Q: What does harmonic transition-state theory on r2SCAN+rVV10//rev-vdW-DF2 give for the reaction BHOC(CH3)(CHC(CH3)(O))* → acac* + BH* on Rh(100) (acac: acetylacetonate) (remark: the same calculation in rev-vdW-DF2 missed its lab check on barriers; a lower path, on which other bonds change too, may exist; the barrier may be far too high, as the path may not begin at the reactant's lowest pose; further bonds break past the saddle)?
A: The log₁₀(k_−1/s⁻¹), reverse step, per site with θ = 1 for each reacting adsorbate, T = 300 °C is 2.0.

Q: What does harmonic transition-state theory on rev-vdW-DF2 give for I2* -> 2 I* on Al-terminated Ni₂Al₃(101̄1) (remark: this method missed its lab check on barriers; no saddle, as the path falls straight to the products; a reactant or product has no intact minimum)?
A: The log₁₀(k_−1/s⁻¹), reverse step, per site with θ = 1 for each reacting adsorbate, T = 300 °C is -12.0.

Q: What does harmonic transition-state theory on r2SCAN+rVV10//rev-vdW-DF2 give for the reaction CH3CH2I* → CH2CH2I* + H* on Ru(0001) precovered with 2.5 acac per nm² (1.59 nm² cell, acac: acetylacetonate) (remark: the same calculation in rev-vdW-DF2 missed its lab check on clean surfaces' barriers; an adsorbed state may be short-lived; the barrier may be too high, as the path starts above the reactants' lowest state)?
A: The log₁₀(k_−1/s⁻¹), reverse step, per site with θ = 1 for each reacting adsorbate, T = 300 °C is 2.4.

Q: What does harmonic transition-state theory on RPBE//rev-vdW-DF2 give for the surface reaction HCOOH_ads → HCO_ads + OH_ads on Mo(321) with a Br precoverage of 6.3 × 10¹⁴ atoms/cm² (cell cross-section 1.11 nm^2)?
A: The log₁₀(k_−1/s⁻¹), reverse step, per site with θ = 1 for each reacting adsorbate, T = 300 °C is -5.0.

Task: estimate the harmonic transition-state theory on optB88-vdW//rev-vdW-DF2 result for the reaction HI* → H* + I* on Ir(111) precovered with 1.9 (Cp) per nm² (cell cross-section 1.61 nm^2) (remark: the same calculation in rev-vdW-DF2 missed its lab check on clean surfaces' barriers; the layer has a lower arrangement that the search missed; counts from the reactant's rearranged layer; the top may be too high, as its layer is in a higher form than the reactant's; the saddle is mainly another motion than the bond's breaking).
Answer: log₁₀(k_−1/s⁻¹), reverse step, per site with θ = 1 for each reacting adsorbate, T = 300 °C -3.6

Task: estimate the harmonic transition-state theory on rev-vdW-DF2 result for the reaction SiH3CH3* → CH3* + SiH3* on Co/Si-terminated CoSi(100) precovered with 1.9 (EtCp) per nm² (cell cross-section 1.56 nm^2) (remark: this method missed its lab check on clean surfaces' barriers).
Answer: log₁₀(k_−1/s⁻¹), reverse step, per site with θ = 1 for each reacting adsorbate, T = 300 °C 3.2 and log10 of the unblocked reaction probability per gas-surface encounter at 300 °C (no blocking by the layer) -2.5